zb-AlN:Ga with Ga on 8.33% of cation sites, fully relaxed, single Al₄₄Ga₄N₄₈ SQS; HSE06 on r2SCAN+rVV10 geometries (remark: not checked against measurements); energy difference from the wurtzite phase, E − E_wurtzite 47.3 meV per formula unit
zinc blende Al0.75Sc0.25N with Mg on 12.5% of the cation sites and compensating vacancies on 4.17% of the N sites, stress-free, one quasi-random Al30Sc12Mg6N46 cell; r2SCAN+rVV10 (remark: not checked against measurements); energy difference from the wurtzite phase, E − E_wurtzite 116.2 meV per formula unit
zinc blende GaN with Sc on 45.8% of the cation sites, stress-free, one quasi-random Ga26Sc22N48 cell; DFT-r2SCAN (remark: not checked against measurements); energy difference from the wurtzite phase, E − E_wurtzite 80.5 meV per formula unit
zinc-blende Al₀.₆₇Sc₀.₃₃N doped with 6.25% Mg on the cation sublattice and compensated by 2.08% vacancies on the N sublattice, fully relaxed, single Al₂₉Sc₁₆Mg₃N₄₇ SQS; HSE06 on r2SCAN+rVV10 geometries (remark: not checked against measurements); energy difference from the wurtzite phase, E − E_wurtzite 134.1 meV per formula unit
layered hexagonal (held flat) GaN with Lu on 25% of the cation sites, stress-free, one quasi-random Ga36Lu12N48 cell; DFT-r2SCAN (remark: not checked against measurements); energy difference from the wurtzite phase, E − E_wurtzite 306.7 meV per formula unit
Ca/Zr co-doped rocksalt Al₀.₇₅Sc₀.₂₅N with 4.17% Ca and 4.17% Zr on the cation sites, fully relaxed, single Al₃₂Sc₁₂Zr₂Ca₂N₄₈ SQS; DFT (LDA) (remark: the same calculation in r2SCAN+rVV10 missed its lab check); energy difference from the wurtzite phase, E − E_wurtzite 47.6 meV per formula unit
Al₀.₇₅Sc₀.₂₅N with 18.8% cation-site Ge doping compensated by 6.25% cation-site vacancies in the layered-hexagonal (h-BN-type) phase, layers held planar, fully relaxed, single Al₂₄Sc₁₂Ge₉N₄₈ SQS; r2SCAN+rVV10 (remark: not checked against measurements); energy difference from the wurtzite phase, E − E_wurtzite 156.9 meV per formula unit
zincblende GaN with 4.17% of the cations replaced by Be and 4.17% of the anions by O, fully relaxed, single Ga₄₆Be₂N₄₆O₂ SQS; DFT-r2SCAN (remark: not checked against measurements); energy difference from the wurtzite phase, E − E_wurtzite 14.4 meV per formula unit
layered hexagonal (held flat) Al0.83Sc0.17N with Ga on 8.33% of the cation sites, stress-free, one quasi-random Al36Sc8Ga4N48 cell; DFT-PBEsol (remark: not checked against measurements); energy difference from the wurtzite phase, E − E_wurtzite 135.2 meV per formula unit
Lu-doped layered hexagonal Al₀.₇₅Sc₀.₂₅N (8.33% of cation sites, layers held flat), fully relaxed, single Al₃₂Sc₁₂Lu₄N₄₈ SQS; DFT (LDA) (remark: not checked against measurements); energy difference from the wurtzite phase, E − E_wurtzite 64.0 meV per formula unit
layered hexagonal (held flat) AlN with B on 8.33% of the cation sites, with the dopants filling whole columns along c, stress-free, Al44B4N48 cell; DFT-PBEsol (remark: not checked against measurements); energy difference from the wurtzite phase, E − E_wurtzite 285.5 meV per formula unit
layered hexagonal (held flat) Ga0.75Sc0.25N with B on 4.17% of the cation sites, stress-free, one quasi-random Ga34Sc12B2N48 cell; DFT (LDA) (remark: not checked against measurements); energy difference from the wurtzite phase, E − E_wurtzite 245.0 meV per formula unit